Simulation summary

Q: What does r²SCAN+rVV10 on rev-vdW-DF2 geometries give for an ordered monolayer of the thiol C12H23F3S (R-SH → RS* + ½ H2, R = 12,12,12-trifluorododecyl) on unmodified ruthenium (0001) (remark: not checked against measurements; a small difference, which magnifies errors)?
A: The energy change per molecule added on taking the packing density from 3.17 to 3.97 per nm² (negative if energy is released) is -2.9 eV and the energy change per molecule added on taking the packing density from 3.97 to 4.54 per nm² (negative if energy is released) is -3.3 eV.

Task: estimate the r²SCAN+rVV10 on rev-vdW-DF2 geometries result for an ordered monolayer of the phosphonic acid C10H6F17O3P (R-PO(OH)2 → RPO3H* + ½ H2, R = 1H,1H,2H,2H-perfluorodecyl) on unmodified copper (100) (remark: not checked against measurements; a small difference, which magnifies errors).
Answer: energy change per molecule added on taking the packing density from 2.25 to 2.63 per nm² (negative if energy is released) -3.1 eV and energy change per molecule added on taking the packing density from 2.63 to 3.16 per nm² (negative if energy is released) -2.2 eV

Task: estimate the BEEF-vdW on rev-vdW-DF2 geometries result for an ordered monolayer of the aminosilane C22H49NSi (O-H* + R-SiMe2(NMe2) → O-SiMe2R* + HNMe2, R = octadecyl) on α-quartz SiO2(0001) slab with a geminal hydroxyl coverage of 9.7 OH/nm² (remark: not checked against measurements; a small difference, which magnifies errors).
Answer: energy change per molecule added on taking the packing density from 1.95 to 2.44 per nm² (negative if energy is released) -0.9 eV and energy change per molecule added on taking the packing density from 2.44 to 3.25 per nm² (negative if energy is released) 1.1 eV

Q: What does BEEF-vdW on rev-vdW-DF2 geometries give for an ordered monolayer of the phosphonic acid C11H25O3P (R-PO(OH)2 → RPO3H* + H*, R = undecyl, H* on a surface anion) on bare monoclinic HfO2(001) (remark: not checked against measurements; a small difference, which magnifies errors; at one density or more, includes a rearrangement of the surface; at one density or more, protons moved, so the layer isn't quite the equation's product)?
A: The energy change per molecule added on taking the packing density from 2.53 to 3.79 per nm² (negative if energy is released) is -2.7 eV.

Q: What does RPBE//r²SCAN+rVV10 give for an inhibitor layer of HCOOH (bound by HCOOH → CHO2* + ½ H2) on bare Mo(110) slab (cell footprint 1.54 nm²) (remark: r2SCAN+rVV10 missed its lab check on layers' densities and losses; the full layer is bonded otherwise than a lone molecule)?
A: The ΔE_rxn per added molecule, 6.5 → 7.2 nm⁻² is -0.78 eV.

Task: estimate the optB88-vdW//r²SCAN+rVV10 result for an inhibitor layer of ethanethiol (bound by EtSH + OH* → C2H5S* + H2O) on a-Al2O3 (7.2 OH/nm²) (cell footprint 1.11 nm²) (remark: r2SCAN+rVV10 missed its lab check on layers' densities and losses; one patch of a glass that a learned potential made; the full layer is unfavourable at 200 °C and 100 Pa; the slab has a lower form).
Answer: ΔE_rxn per added molecule, 3.6 → 4.5 nm⁻² 0.22 eV and ΔE_rxn per added molecule, 4.5 → 5.4 nm⁻² 0.75 eV

Task: estimate the r²SCAN+rVV10 on rev-vdW-DF2 geometries result for an ordered monolayer of the phosphonic acid C11H25O4P (R-PO(OH)2 → RPO3H* + ½ H2, R = 11-hydroxyundecyl) on bare W(110) (remark: not checked against measurements; a small difference, which magnifies errors).
Answer: energy change per molecule added on taking the packing density from 3.54 to 4.04 per nm² (negative if energy is released) -3.9 eV and energy change per molecule added on taking the packing density from 4.04 to 4.72 per nm² (negative if energy is released) -5.1 eV

Task: estimate the ωB97M-V//r²SCAN+rVV10 result for an inhibitor layer of 1,2-ethanedithiol (bound by ethanedithiol + NH2* → C2H5S2* + NH3) on amorphous Si3N4 with 4.3 NH2 and 4.3 NH per nm² (1.16 nm² cell) (remark: r2SCAN+rVV10 missed its lab check on layers' densities and losses; one patch of a glass that a learned potential made; the slab has a lower form; this layer may not form).
Answer: ΔE_rxn per added molecule, 0 → 0.9 nm⁻² -0.49 eV, ΔE_rxn per added molecule, 0.9 → 1.7 nm⁻² -0.40 eV, ΔE_rxn per added molecule, 1.7 → 2.6 nm⁻² -0.46 eV, ΔE_rxn per added molecule, 2.6 → 3.4 nm⁻² 0.01 eV and ΔE_rxn per added molecule, 3.4 → 4.3 nm⁻² 0.26 eV

Q: What does optB88-vdW on rev-vdW-DF2 geometries give for an ordered monolayer of the thiol C10H5F17S (R-SH → RS* + ½ H2, R = 1H,1H,2H,2H-perfluorodecyl) on pristine TiN(100) (remark: not checked against measurements; a small difference, which magnifies errors)?
A: The energy change per molecule added on taking the packing density from 2.80 to 3.20 per nm² (negative if energy is released) is -2.8 eV and the energy change per molecule added on taking the packing density from 3.20 to 3.74 per nm² (negative if energy is released) is -1.5 eV.

Q: What does optB88-vdW on rev-vdW-DF2 geometries give for an ordered monolayer of the phosphonic acid C4H11O3P (R-PO(OH)2 → RPO3H* + H*, R = butyl, H* on a surface anion) on pristine Cu2O(111) (remark: not checked against measurements; a non-stoichiometric surface may be more stable; a small difference, which magnifies errors; at one density or more, not every molecule is bonded to the surface; at one density or more, protons moved, so the layer isn't quite the equation's product; at one density or more, includes a rearrangement of the surface)?
A: The energy change per molecule added on taking the packing density from 3.23 to 4.84 per nm² (negative if energy is released) is -2.0 eV.